Calculated properties

Formula & Case & Method & Remark & ΔΔE_TS (covered − clean, each vs. gas phase) [eV] \\
\hline
the reaction Rh(acac)(CO)2* → Rh(CH3C(O)CHC(CH2)O)(CO)2* + H* on Rh(211) precovered with 7.3 CO per nm² & 1.78 nm² cell, acac: acetylacetonate & rev-vdW-DF2 & this method missed its lab check on clean surfaces' barriers; the barrier may be too high, as the path starts above the reactants' lowest state; it binds differently on the clean surface & 1.79 \\
reaction Co(tmeda)Cl2* → Co(tmeda)Cl* + Cl* on Co/Si-terminated CoSi(100) precovered with 3.8 I per nm² & 1.56 nm² cell, tmeda: tetramethylethylenediamine & rev-vdW-DF2 & this method missed its lab check on clean surfaces' barriers; the search may have missed a lower arrangement of the layer; the clean surface was searched harder than the layer; it binds differently on the clean surface & 1.41 \\
transfer of an H atom from adsorbed Mo((CH3)3CN)2(N(CH3)2)2 to the Mo(321) surface, giving Mo(CH3C(CH2)(CH3)N)((CH3)3CN)(N(CH3)2)2* + H*, with 5.4 Si atoms per nm² already adsorbed & 1.67 nm² of surface per periodic cell & optB88-vdW//rev-vdW-DF2 & the same calculation in rev-vdW-DF2 missed its lab check on clean surfaces' barriers; the clean surface was searched harder than the layer & 1.89 \\
CH3CH(CH2)CH3* → CH3C(CH2)CH3* + H* on Al-terminated θ-CuAl2(001) with 8.2 N/nm² preadsorbed & 1.46 nm² of surface per periodic cell & rev-vdW-DF2 & this method missed its lab check on clean surfaces' barriers; the layer has a lower arrangement that the search missed; the surface itself rearranges; the layer rearranges into a higher form than its reference, and a lower one may exist; the search may have missed a lower arrangement of the layer; may include a further rebuilding of the surface & -0.07 \\
surface reaction SiH(CH3)3_ads → SiH(CH3)2_ads + CH3_ads on Ru(0001) with a F precoverage of 11.8 × 10¹⁴ atoms/cm² & 1.02 nm² of surface per periodic cell & optB88-vdW//rev-vdW-DF2 & the same calculation in rev-vdW-DF2 missed its lab check on clean surfaces' barriers; only an estimate, as no saddle converged; the clean surface's value is doubtful & 0.47 \\
N2O* decomposition to NO* and N* on the (111) face of iridium carrying 3.1 acetylacetonate groups per square nanometer & 1.61 nm² cell, acac: acetylacetonate & optB88-vdW//rev-vdW-DF2 & the same calculation in rev-vdW-DF2 missed its lab check on clean surfaces' barriers; the layer has a lower arrangement that the search missed; the barrier may be far too high, as the path may not begin at the reactant's lowest pose; the search may have missed a lower arrangement of the layer; the clean surface's cell may differ in width & 0.31 \\